DFT results

compound	space group	functional	net magnetic moment [μB/atom]
PuSbSn2	P4/mmm, no. 123	r²SCAN+rVV10	0.00
MnPt6Sn	P4/mmm, no. 123	r2SCAN	0.63
Ga6ZnZr	Cmmm, no. 65	r2SCAN	0.00
Y3Au2Si3	Cmcm	r2SCAN	0.14
Ag3Hf2Ni	P4mm, no. 99	r2SCAN	0.00
Al12FeV	Amm2, no. 38	r2SCAN	0.00
Y2MnHfO6	P21/c	r²SCAN+U	0.00
Ga7Mg3Mn2	C2/c, no. 15	r2SCAN	0.00
Cu5MnNi6	P2/m, no. 10	r2SCAN	0.53
Ni2Rh	Cmcm, no. 63	r2SCAN	0.90
InTa4Se8	F-43m	r2SCAN	0.05
BaCrLi3N3	R-3, no. 148	r2SCAN	0.00
Cl3NpO	P42/mnm, no. 136	r²SCAN+rVV10	0.00
Hf2Sb2Ti3	C2/m, no. 12	r2SCAN	0.00
La3CoAlS7	P63	r2SCAN	0.00
LaRh2Sb2	P4/nmm, no. 129	r2SCAN	0.00
Ba2FeInO6	P4/mmm, no. 123	r²SCAN+U	0.38
VSnSb	Fmmm	r2SCAN	0.00
GeI6TlV	P312, no. 149	r²SCAN+U+rVV10	0.00
CFePtSc2	P4/mmm, no. 123	r2SCAN	0.00
Br5Cs2IRe	I4mm, no. 107	r²SCAN+rVV10	0.00
Co5Pd	C2/m, no. 12	r2SCAN	1.61
USbN	P4/nmm	r2SCAN	0.00
tetragonal LiMnO2	I41/amd	r²SCAN+U	0.00
Ag2ZnF5	Cmcm	r2SCAN	0.00
O7P2Sc	P21, no. 4	r2SCAN	0.10
Ca4Co3In16	P4/mmm, no. 123	r2SCAN	0.00
Ni5Pt	C2/m	r2SCAN	0.68
F4NaNi	P21/c, no. 14	r²SCAN+U	0.17
Fe2InPt8	C2/m, no. 12	r2SCAN	0.79
BaO8P2Sc	P-3m1, no. 164	r2SCAN	0.08
O6OsPuRb	Imma, no. 74	r2SCAN	0.37